Simulation summary

[transition-state theory on rev-vdW-DF2//r2SCAN+rVV10] non-crystalline SiO2 with 4.1 surface OH groups per square nanometer, tetrakis(dimethylamido)hafnium adsorbed on a full inhibitor layer of octylphosphonic acid (bound by OctPO3H2 + OH* → PC8H18O3* + H2O; 4.1 per nm²), 1.45 nm² cell, gas at 10 Pa (remark: not checked against measurements; one patch of a glass that a learned potential made; the slab has a lower form; with estimated vibrations): log10 of the fractional coverage of physisorbed or chemisorbed intact molecules in equilibrium with the gas at 250 °C, not counting reactions = -9.6
[transition-state theory on rev-vdW-DF2//r2SCAN+rVV10] bare W(110), bis(cyclopentadienyl)dimethylhafnium adsorbed on a full inhibitor layer of aniline (bound by aniline → C6H6N* + ½ H2; 2.7 per nm²), 1.48 nm² cell, gas at 10 Pa (remark: not checked against measurements; its electronic state is in doubt; with estimated vibrations): log10 of the fractional coverage of physisorbed or chemisorbed intact molecules in equilibrium with the gas at 250 °C, not counting reactions = -7.8
[transition-state theory on rev-vdW-DF2//r2SCAN+rVV10] silicon (100)-(2×1) surface in which every dimer carries one NH2 group and one hydrogen atom (NH2 always on the same side of the row), MoO2Cl2 adsorbed on a full inhibitor layer of butanethiol (bound by BuSH + NH2* → C4H9S* + NH3; 3.4 per nm²), less one molecule per cell,, 1.18 nm² cell, gas at 10 Pa (remark: not checked against measurements; with estimated vibrations): log10 of the fractional coverage of physisorbed or chemisorbed intact molecules in equilibrium with the gas at 400 °C, not counting reactions = -4.5
[transition-state theory on ωB97M-V//r2SCAN+rVV10] non-crystalline Al2O3 with 7.2 surface OH groups per square nanometer, (cyclopentadienyl)indium adsorbed on a full inhibitor layer of (dimethylamino)trimethylsilane (bound by SiMe3(NMe2) + H* → SiC3H9* + C2H7N; 2.7 per nm²), less one molecule per cell,, 1.11 nm² cell, gas at 10 Pa (remark: not checked against measurements; one patch of a glass that a learned potential made; the slab has a lower form; with estimated vibrations): log10 of the fractional coverage of physisorbed or chemisorbed intact molecules in equilibrium with the gas at 250 °C, not counting reactions = -3.4
[transition-state theory on optB88-vdW//r2SCAN+rVV10] bare Ru(0001), H2 adsorbed on a full inhibitor layer of 1,3-dimethylimidazol-2-ylidene (bound by IMe → C5H7N2* + ½ H2; 3.8 per nm²), 1.57 nm² cell, gas at 10 Pa (remark: r2SCAN+rVV10 missed its lab check on layers' densities and losses): log10 of the fractional coverage of physisorbed or chemisorbed intact molecules in equilibrium with the gas at 250 °C, not counting reactions = -7.1
[transition-state theory on rev-vdW-DF2//r2SCAN+rVV10] clean Mo(110), H2 adsorbed on a full inhibitor layer of benzenethiol (bound by PhSH → C6H5S* + ½ H2; 2.0 per nm²), 1.54 nm² cell, gas at 10 Pa (remark: r2SCAN+rVV10 missed its lab check on layers' densities and losses; includes a rearrangement of the surface): log10 of the fractional coverage of physisorbed or chemisorbed intact molecules in equilibrium with the gas at 250 °C, not counting reactions = -8.4
[transition-state theory on HSE06-D3(BJ)//r2SCAN+rVV10] non-crystalline HfO2 with 6.7 surface OH groups per square nanometer, trimethylgallium adsorbed on a full inhibitor layer of aniline (bound by aniline + OH* → C6H6N* + H2O; 4.2 per nm²), 1.19 nm² cell, gas at 10 Pa (remark: not checked against measurements; one patch of a glass that a learned potential made; with estimated vibrations): log10 of the fractional coverage of physisorbed or chemisorbed intact molecules in equilibrium with the gas at 250 °C, not counting reactions = -7.2
[transition-state theory on rev-vdW-DF2//r2SCAN+rVV10] bare (100) face of TiN, MoO2Cl2 adsorbed on a full inhibitor layer of 1,3-diisopropylimidazol-2-ylidene (bound by IiPr → C9H15N2* + ½ H2; 1.7 per nm²), less one molecule per cell,, 1.78 nm² cell, gas at 10 Pa (remark: not checked against measurements; its electronic state is in doubt; with estimated vibrations): log10 of the fractional coverage of physisorbed or chemisorbed intact molecules in equilibrium with the gas at 400 °C, not counting reactions = 0.0